Computed values

hybrid DFT (HSE06) run on B2 P4 W1 (P6₃/mmc, hexagonal) finished: mean atomic volume = 13.5 Å^3/atom
revTPSS run on Ag7 Mg1 (Fm3̄m, cubic) finished: mean atomic volume = 16.8 Å^3/atom